Calculated properties

Q: What does PBEsol give for rhombohedral rubidium indium bismuth iodide (Rb₂InBiI₆) in R3?
A: The electron effective mass is 0.20 m_0.